Simulation summary

DFT (PBEsol) gives a neutral Ti vacancy (site 4 of 4) in Ti4WAl2C3 in R3m (40-atom cell) an average DOS within approximately ±0.4 eV of the Fermi level of 0.389 states/eV per atom.

DFT (PBEsol) predicts that hexagonal PtAu15 in P-6m2 has an average DOS within approximately ±0.4 eV of the Fermi level of 0.331 states/eV per atom.

DFT (PBEsol) gives a neutral Sc-on-Zn antisite (Sc_Zn) in rhombohedral Sc4PtZn2Ga in R-3m (32-site supercell, all Δμ = 0 relative to the elemental phases) a formation enthalpy of 1.43 eV.

hybrid DFT (HSE06) gives Hg substituting for Au in AuAgF6 in R-3 (1 in 4) (remark: doubtful: the moment doesn't fit the electron count, so bands are partly filled on this k-mesh) a calculated HOMO-LUMO gap of 0.000 eV, a total magnetization of the cell of 1.501 μ_B and a largest on-site spin moment of 0.461 μ_B.

DFT (r2SCAN) gives a neutral Pb vacancy (site 2 of 2) in TaFe2Pb3O9 in P-3m1 (30-atom cell) an average outward breathing displacement of the defect's nearest neighbours of 0.044 Å and a max. displacement of host atoms of 0.420 Å.

rVV10 gives a neutral Cu interstitial in MgSnO2 in Aem2 (32-atom cell, from the pure elements) a formation enthalpy of 2.01 eV.

DFT (r2SCAN) gives a neutral Cu interstitial (Cu_i) in tetragonal RuPt2CuAl2 in P-4m2 (24-site supercell, all Δμ = 0 relative to the elemental phases) (remark: doubtful: a reported test of magnetic order or of stability may not show what is said of it) a formation enthalpy of -1.00 eV.

DFT-LDA predicts that orthorhombic Cd4ZnS4Se in Imm2 (remark: doubtful: it includes the strain energy of another functional's geometry) has a heat of formation of -0.66 eV per atom.